## adsorbed Mo atom on the mixed Mo/Si termination of C11b MoSi₂(103), ideal, unreconstructed surface
DFT-PBEsol results
remark: not checked against measurements; its lowest form is Mo on Si's site plus Si adatom; this ideal face wouldn't be stable in equilibrium; may not be converged with the cell's size
effective formation energy (against the bulk, stoichiometric crystal at 300 °C): 2.27 eV

## Ti vacancy on Si/Ti-terminated C54 TiSi2(100), bulk termination without reconstruction, cell axes ordered so that a is shortest and c longest
DFT-PBEsol results
remark: not checked against measurements; may depend on the cell's size; may not be converged with the cell's size; this ideal face wouldn't be stable in equilibrium
effective formation energy (against the bulk, stoichiometric crystal at 300 °C): -1.04 eV